Simulation summary

When interstitial W in alpha-Al2O3 [R-3c] (net spin 0 μB at charge 0 and 1 μB at charge -1) is calculated with DD-r2SCAN (remark: a lower electronic state was found; one charge is never the lowest (negative U); such values missed their lab check), the relaxation energy in charge state 0, from the equilibrium geometry of charge state -1 is 3.27 eV. We ran DD-r2SCAN on carbon in an interstitial position complexed with a substitutional gold dopant in diamond cubic Si (total magnetic moment 1 μB for q = 0 and 0 μB for q = -1) (remark: the spin is unsure; the same atoms are lower as another defect; may be a broken-symmetry spin state; such values missed their lab check) and found that its relaxation energy in charge state 0, from the equilibrium geometry of charge state -1 is 0.08 eV, its Huang–Rhys factor S for relaxation in charge state 0 from the geometry of charge state -1 is 3.8, its ħΩ (charge 0, 0/-1 configuration coordinate) is 21 meV, its relaxation energy in charge state -1, from the equilibrium geometry of charge state 0 is 0.09 eV, its Huang–Rhys factor S for relaxation in charge state -1 from the geometry of charge state 0 is 3.9 and its ħΩ (charge -1, 0/-1 configuration coordinate) is 22 meV. When a native nitrogen interstitial complexed with hydrogen in an interstitial position in α-GaN (total magnetic moment 1 μB for q = +1 and 0 μB for q = 0) is calculated with HSE (remark: such values missed their lab check), the relaxation energy in charge state +1, from the equilibrium geometry of charge state 0 is 0.96 eV, the Huang–Rhys factor S for relaxation in charge state +1 from the geometry of charge state 0 is 24, the ħΩ (charge +1, +1/0 configuration coordinate) is 36 meV, the relaxation energy in charge state 0, from the equilibrium geometry of charge state +1 is 0.82 eV, the Huang–Rhys factor S for relaxation in charge state 0 from the geometry of charge state +1 is 20 and the ħΩ (charge 0, +1/0 configuration coordinate) is 36 meV. We ran r²SCAN on a vacancy of Ti in rutile TiO2 [P42/mnm] (net spin 0 μB at charge -2 and 1 μB at charge -3, in a metastable form at charge -3) (remark: one charge is never the lowest (negative U); one charge would lose its carrier to a band; depends on the cell's size; such values missed their lab check) and found that its relaxation energy in charge state -2, from the equilibrium geometry of charge state -3 is 0.29 eV, its Huang–Rhys factor S for relaxation in charge state -2 from the geometry of charge state -3 is 3.9, its ħΩ (charge -2, -2/-3 configuration coordinate) is 26 meV, its relaxation energy in charge state -3, from the equilibrium geometry of charge state -2 is 0.29 eV, its Huang–Rhys factor S for relaxation in charge state -3 from the geometry of charge state -2 is 3.9 and its ħΩ (charge -3, -2/-3 configuration coordinate) is 26 meV. When antimony replacing gallium in ZB GaAs (total magnetic moment 1 μB for q = +1 and 0 μB for q = 0) is calculated with r²SCAN (remark: such values missed their lab check), the relaxation energy in charge state +1, from the equilibrium geometry of charge state 0 is 0.13 eV, the Huang–Rhys factor S for relaxation in charge state +1 from the geometry of charge state 0 is 11, the ħΩ (charge +1, +1/0 configuration coordinate) is 11 meV, the relaxation energy in charge state 0, from the equilibrium geometry of charge state +1 is 0.11 eV, the Huang–Rhys factor S for relaxation in charge state 0 from the geometry of charge state +1 is 9.1 and the ħΩ (charge 0, +1/0 configuration coordinate) is 11 meV. We ran r²SCAN on hydrogen in an interstitial position complexed with tungsten replacing hafnium in HfZrO₄ [Pc] (μ_tot(q = -2) = 1 μB, μ_tot(q = -3) = 0 μB, q = -2 in a metastable atomic configuration) (remark: such values missed their lab check) and found that its relaxation energy in charge state -2, from the equilibrium geometry of charge state -3 is 0.86 eV, its Huang–Rhys factor S for relaxation in charge state -2 from the geometry of charge state -3 is 26, its ħΩ (charge -2, -2/-3 configuration coordinate) is 26 meV, its relaxation energy in charge state -3, from the equilibrium geometry of charge state -2 is 0.82 eV, its Huang–Rhys factor S for relaxation in charge state -3 from the geometry of charge state -2 is 24 and its ħΩ (charge -3, -2/-3 configuration coordinate) is 27 meV. We ran HISS on interstitial Ta in beta-Si3N4 [P63/m] (net spin 1 μB at charge 0 and 0 μB at charge -1, in a metastable form at charge -1) (remark: one charge is never the lowest (negative U); such values missed their lab check) and found that its relaxation energy in charge state 0, from the equilibrium geometry of charge state -1 is 0.50 eV, its Huang–Rhys factor S for relaxation in charge state 0 from the geometry of charge state -1 is 5.8, its ħΩ (charge 0, 0/-1 configuration coordinate) is 69 meV, its relaxation energy in charge state -1, from the equilibrium geometry of charge state 0 is 0.47 eV, its Huang–Rhys factor S for relaxation in charge state -1 from the geometry of charge state 0 is 5.6 and its ħΩ (charge -1, 0/-1 configuration coordinate) is 66 meV. We ran HISS on hydrogen in an interstitial position complexed with a substitutional tin dopant in C [Fd3̄m] (total magnetic moment 1 μB for q = 0 and 0 μB for q = -1) (remark: the pair isn't bound at some charges; such values missed their lab check) and found that its relaxation energy in charge state 0, from the equilibrium geometry of charge state -1 is 0.33 eV, its Huang–Rhys factor S for relaxation in charge state 0 from the geometry of charge state -1 is 5.8, its ħΩ (charge 0, 0/-1 configuration coordinate) is 56 meV, its relaxation energy in charge state -1, from the equilibrium geometry of charge state 0 is 0.36 eV, its Huang–Rhys factor S for relaxation in charge state -1 from the geometry of charge state 0 is 5.7 and its ħΩ (charge -1, 0/-1 configuration coordinate) is 63 meV. We ran r²SCAN on a missing germanium atom complexed with phosphorus replacing germanium in zinc-blende SiGe (ordered-alloy cell, N↑ − N↓ equivalent to 1 μB with defect charge 0 and 0 μB with defect charge -1) (remark: the same atoms are lower as another defect; it has rearranged away from the named sites; a lower electronic state was found; such values missed their lab check) and found that its relaxation energy in charge state -1, from the equilibrium geometry of charge state 0 is 0.13 eV. We ran HSE on nitrogen replacing oxygen complexed with lithium replacing zinc in InGaZnO₄ [P2/m] (ordered-cation cell, O site, neighbours 2 Ga + 2 Zn, d_avg = 1.99 Å, M = 1 μB (q = +3), M = 2 μB (q = +2), metastable at q = +2) (remark: one charge is never the lowest (negative U); such values missed their lab check) and found that its relaxation energy in charge state +3, from the equilibrium geometry of charge state +2 is 1.44 eV, its Huang–Rhys factor S for relaxation in charge state +3 from the geometry of charge state +2 is 51, its ħΩ (charge +3, +3/+2 configuration coordinate) is 25 meV, its ħΩ (charge +2, +3/+2 configuration coordinate) is 25 meV and its emission bandwidth at 0 K for hole capture by a center of charge +2 is 0.51 eV. We ran HISS on a missing oxygen atom complexed with sulfur replacing oxygen in monoclinic Ga₂O₃ (at O sites with 3 Ga neighbors (average 1.91 Å) and 3 Ga neighbors (average 1.91 Å), spin moment 0 μB in the +2 charge state and 1 μB in the +1 charge state, with the +2 charge state in a metastable structure) (remark: one charge is never the lowest (negative U); from an extrapolated curve; such values missed their lab check) and found that its relaxation energy in charge state +1, from the equilibrium geometry of charge state +2 is 1.74 eV. We ran HSE on Ge on Si's site next to a vacancy of C in 4H-SiC [P63mc] (on the hexagonal site of Si and the quasi-cubic site of C, net spin 0 μB at charge 0 and 1 μB at charge -1, in a metastable form at charge -1) (remark: such values missed their lab check) and found that its relaxation energy in charge state 0, from the equilibrium geometry of charge state -1 is 0.55 eV, its Huang–Rhys factor S for relaxation in charge state 0 from the geometry of charge state -1 is 15, its ħΩ (charge 0, 0/-1 configuration coordinate) is 34 meV, its relaxation energy in charge state -1, from the equilibrium geometry of charge state 0 is 0.51 eV, its Huang–Rhys factor S for relaxation in charge state -1 from the geometry of charge state 0 is 14 and its ħΩ (charge -1, 0/-1 configuration coordinate) is 33 meV.